DFT results

A (1 0 2)-oriented surface of copper indium aluminum sulfide Cu2InAlS4 (#82) was studied in r2SCAN, where its E_surf equals 0.64 J m⁻².
Within GW (G0W0 from r2SCAN), the yttrium indium sulfide YInS3 (#11) (start: r²SCAN) is found to have a calculated VBM–CBM gap of 3.51 eV.
Within derived from a search for surface states (r2SCAN+rVV10), Cd4Te3Se (#25) (remark: may differ on a face or cut of like energy) is found to have a semilocal E_g(surface)/E_g(bulk) of 100 %.
Within r2SCAN+rVV10, the scandium niobium nitride ScNbN2 (#123) is found to have a magnetic moment of 0.00 Bohr magnetons per atom.
Within r2SCAN+rVV10, the indium gallium arsenide InGa2As3 (#9) is found to have an E_b (hydrogenic donor) of 2.5 meV, a donor Bohr radius of 199.8 Å and a static permittivity ε_s in the screened Coulomb potential of a point charge of 14.4.
Within PBEsol, the magnesium hafnium iron nitride Mg15Hf48FeN16 (#42) is found to have a heat of formation of -0.73 eV per atom.
a (1 1 1)-oriented CuSe6Cl2 surface (#2) was studied in r2SCAN, where its meta-GGA (r2SCAN) adsorption energy for *S equals 0.80 eV.
Within a search for surface states (r2SCAN), the scandium titanium oxide Sc2Ti2O7 (#12) (face: (1 1 1), atoms: as cut) is found to have a calculated total in-gap energy width of surface states of 1.40 eV, a calculated extension of filled surface states into the gap from the valence band edge of 0.60 eV and a calculated energy depth to which empty surface states extend into the bandgap of 0.80 eV.
the Mg-Pt-Ga compound MgPt2Ga2 (#164) was studied in r2SCAN, where its elastic shear modulus equals 43 GPa and its modulus of elasticity equals 117 GPa.
Within r2SCAN, a (1 2 1)-oriented BeCdGe2N4 surface (#82) (remark: may be polar) is found to have an E_surf of 1.76 J m⁻².
The (10-10) surface of Nb3Se4 (P63/m) was studied in the study of adsorption in BEEF-vdW (on RPBE's structures), where its σ_BEEF-vdW(ΔE_ads(O)) equals 0.20 eV.
Within the study of a defect in HSE06 (in r2SCAN's lattice), a Eu_Sn center in SnGe4O9 (#5) is found to have a HSE06 donor charge transition level below the conduction band minimum of 3.05 eV and a HSE06 energy separation between the deepest defect level and the nearest band edge of 1.70 eV.